* Bi₄AuPd₅ [I4]: r2SCAN mean Bader charge (Pd) -0.32 e, mean Bader charge (Au) -0.41 e, mean Bader charge (Bi) 0.50 e
* WMo2Te4S2 [P3m1]: r2SCAN+rVV10 interband ε2 (3 eV) 14, interband ε2 (5 eV) 14
* FePbBr₅ [C2/c]: r2SCAN+U+rVV10 hole mass (along c) 0.26 m_e, hole mass (normal to the bc plane) 2.3 m_e, hole mass (along b) 8.2 m_e
* Zn₇MgCa₂ [P4̄m2]: r2SCAN states at the Fermi level per eV per atom of its element (Ca 3d) 0.68, states at the Fermi level per eV per atom of its element (Zn 3d) 0.007
* Fr2TeBr4Cl2 [I4/mmm]: r2SCAN+rVV10 elastic constant (C11) 27.8 GPa, elastic constant (C12) 6.5 GPa, elastic constant (C13) 10.1 GPa, elastic constant (C33) 22.4 GPa, elastic constant (C44) 10.0 GPa, elastic constant (C66) 5.2 GPa
* GaNa₆P₃ [P1̄]: r2SCAN elastic constant (C44) 18.4 GPa, elastic constant (C55) 16.2 GPa, elastic constant (C66) 22.6 GPa, elastic constant (C14) -0.5 GPa, elastic constant (C15) 4.7 GPa, elastic constant (C16) 0.2 GPa
* In₃TiHf₄ [P4/mmm]: r2SCAN nearest neighbours (Hf–Ti) 3.01 Å, nearest neighbours (Hf–Hf) 3.08 Å, nearest neighbours (In–In) 3.08 Å
* C₄H₁₃NO₆P₂Zn [P1̄]: HSE06 calculated least direct gap 7.08 eV, calculated band gap with spin-orbit coupling 6.91 eV